Crystal & Symmetry & Method & Result \\
\hline
AgPd3Sr2Ge4 & P-4m2 & r2SCAN & permittivity at 633 nm (ε1) -11; permittivity at 633 nm (ε2) 10 \\
La5In2Te2 & Cmce & r²SCAN+rVV10 & states at the Fermi level 0.72 per eV per atom \\
Al2Cu4Ti3 & P-3m1 & r2SCAN & bulk modulus 140 GPa \\
Ga6Mn6Zr & Imm2 & r2SCAN & plasma frequency 1.58 eV; rms Fermi velocity 2.01 ×10⁵ m/s; resistivity times mean free path 42.9 ×10⁻¹⁶ Ω m²; lowest plasma frequency 1.28 eV; highest plasma frequency 1.82 eV; resistivity times mean free path along best axis 34.7 ×10⁻¹⁶ Ω m² \\
IrRhY2Ge2 & Pmc21 & r2SCAN & nearest neighbours (Rh–Ge) 2.52 Å; nearest neighbours (Ir–Ge) 2.54 Å; nearest neighbours (Y–Ge) 2.98 Å \\
ordered K0.8Na0.2Cl & R-3m & HSE06 & calculated least direct gap 6.51 eV; calculated band gap with spin-orbit coupling 6.48 eV \\
AgBa4Se3 & Pmmm & r²SCAN+rVV10 & formation energy -1.76 eV/atom \\
Zr2CuSi2 & C2/m & r2SCAN & absorption of a small sphere in water (400 to 700 nm) 13 μm²/μm³; absorption of a small sphere in water (700 to 1350 nm) 4.9 μm²/μm³ \\
In3Pt2PdMg3 & P-62m & r2SCAN & permittivity at 633 nm (ε1) -17; permittivity at 633 nm (ε2) 17 \\
TiSnSe2 & R-3m & r2SCAN & mean Bader basin volume (Ti) 9.7 Å³; mean Bader basin volume (Sn) 31.6 Å³; mean Bader basin volume (Se) 27.7 Å³ \\
AgScLa4 & P4/mmm & r2SCAN & colour CIELAB (L*) 84; colour CIELAB (a*) 0.00; colour CIELAB (b*) 2; colour CIELAB (C*) 2 \\
Au6PtMn2 & C2/m & r2SCAN & electrons per atom (filled shells, Mn 3d) 5.5; band centre from the Fermi level (filled shells, Mn 3d) -3.45 eV; electrons per atom (filled shells, Pt 5d) 9.2; band centre from the Fermi level (filled shells, Pt 5d) -3.06 eV; electrons per atom (filled shells, Au 5d) 9.7; band centre from the Fermi level (filled shells, Au 5d) -4.67 eV \\